Calculated properties

La2Rh6P (Fm-3m)
functional: r2SCAN
net magnetization: 0.060 T
spin polarization of the density of states at the Fermi level: 0.0 %